First-principles data

DFT-HSE06 gives an oxygen vacancy near the a-SiO<sub>2</sub>/β-Ga<sub>2</sub>O<sub>3</sub>(-201) interface (site 6.1 Å inside β-Ga<sub>2</sub>O<sub>3</sub>, measured from interface 2, coordinated by 4 Ga) (remark: one site in one model; a metastable level; not converged with the cell's size; an unsure charge correction; this method missed its lab check; includes rebonding) a vertical level above valence band of β-Ga2O3 (charge +1 to +2) of 1.08 eV, an ionic relaxation energy in charge state +2 after a vertical transition from charge state +1 of 2.43 eV and a ΔQ (+2/+1) of 16.3 amu^½ Å.